Calculated properties

orthorhombic ZnTi3 in Pmm2, no. 25 by revTPSS -> density of states within about 0.2 eV of the Fermi level 0.992 states/eV per atom, mean Fermi velocity 1.519 10⁵ m/s
monoclinic Zr2SiN4 in Pm, no. 6 by revTPSS -> calculated smallest direct gap 2.166 eV
trigonal Cd2SeTe in P3m1, no. 156 by PET-OMAD-S (machine-learned potential) -> shear modulus (Hill average) 13.34 GPa, Young's modulus (Hill average) 36.39 GPa, energy relative to the P-4m2 structure 4.95 meV/atom
TiPtSi2 in Pm by GGA-PBE -> calculated band gap 0.00 eV
orthorhombic SnSi2O6 in C222, no. 21 by PW91 -> volume 16.6 Å³/atom
Sn4S5TeSe2 in Cm by GGA-PBEsol (remark: doubtful: the gap is so narrow that the bands may be crossed or inverted) -> calculated band gap 0.08 eV
Sr3CrN3 in P63/m, +3% uniaxial strain along [0001] by SevenNet-l3i5 (machine-learned potential) -> volume 20.4 Å³/atom
monoclinic NbHf2TiO8 in P2, no. 3, +0.75% uniaxial strain along [010] by GGA-PBEsol -> volume 13.0 Å³/atom